{"formula": "H-terminated Si(111) (one H per top Si atom) with 1.7 H per nm² additionally adsorbed", "case": "removal of one surface atom as SiH(g), 1.15 nm² slab cell", "xc": "HSE06//r2SCAN+rVV10", "remark": "not checked against measurements; a rebuilt layer, which a real surface needn't reach; an upper bound", "E_rem, lowest value among the sites found, any ligands sourced from the surface [eV]": 6.95}